Simulation summary

Task: estimate the MACE-MPA-0 (machine-learned potential) result for LuSbTe [I4/mmm].
Answer: volume per atom 27.6 A^3/atom

Task: estimate the HSE06 result for RuAl₅ [Pmmm].
Answer: N(E) within ~0.2 eV of E_F 0.306 states/eV per atom

Q: What does HSE06 give for Ga₃BN₂P₂ [P3m1]?
A: The bulk modulus is 142 GPa.

Q: What does SevenNet-l3i5 (machine-learned potential) give for Cs₃TeO₃F₃ [R3]?
A: The softest optical mode frequency at q = 0 (negative if unstable) is 26.96 cm⁻¹.

Q: What does r2SCANh give for Hg₂Zn₂S₃Te [P3m1] (remark: doubtful: the run may have ended in a false, metastable or unconverged electronic or spin state)?
A: The computed minimum direct energy gap is 0.302 eV.

Q: What does PBEsol give for LiHfRhPb [F-43m] (remark: without LO-TO splitting)?
A: The maximum zone-center phonon frequency (no LO-TO splitting) is 372 cm⁻¹.

Q: What does GFN1-xTB (tight binding) give for SnSi₄C₅ [I4̄m2] (remark: doubtful)?
A: The reciprocal of the direction-averaged inverse hole effective mass is 0.825 m_0.

Q: What does r2SCAN+rVV10 give for FeTaF₆ [Fm3̄m] (+2% axial strain along [001] at fixed cross-section)?
A: The net magnetic moment μ is 0.38 Bohr magnetons per atom.

Task: estimate the PBEsol result for Lu₂OSeF₂ [R3̄m].
Answer: Debye temperature from elastic wave velocities 344.2 K

Q: What does LDA give for BeZn₃S₃Se [R3m] (remark: doubtful: it includes the strain energy of another functional's geometry)?
A: The enthalpy of formation is -0.88 eV atom⁻¹.

Q: What does PET-MAD-S 1.6+D3(BJ) (machine-learned potential) give for ScGe2NbO8 [I-4]?
A: The elastic stiffness c44 is 61.77 GPa, the VRH Poisson's ratio is 0.326, the polycrystalline longitudinal sound velocity is 7.631 km/s, the isotropic aggregate V_S is 3.876 km/s and the Debye temperature from elastic wave velocities is 601.6 K.

Task: estimate the HSE06 result for BeCd₄SSe₄ [R3m].
Answer: computed VBM–CBM gap 1.77 eV

Q: What does PBEsol give for LaPt₂Mg₂ [P4/mmm]?
A: The ρλ figure of merit for c-axis transport is 18.03 10⁻¹⁶ Ω m².

Q: What does PBEsol give for In₃BP₄ [P4̄m2] (remark: without LO-TO splitting)?
A: The maximum zone-center phonon frequency (no LO-TO splitting) is 585 cm⁻¹.

Task: estimate the PET-MAD-S 1.6 (machine-learned potential) result for Rb₂ThAu₂Se₄ [C2/m].
Answer: enthalpy of formation -1.26 eV atom⁻¹

Q: What does M06-2X give for Ga4AlP5 [I-4]?
A: The computed VBM–CBM gap is 4.34 eV.